{"compound": "hydrogen-covered silicon (110) surface", "system": "reaction SiH3(g) + H* → SiH4(g) (abstraction by a radical) at a surface Si atom, 1.25 nm² cell", "method": "r²SCAN+rVV10", "zero-point correction to the reaction energy (from the separated reactants to the separated products) [eV]": 0.06}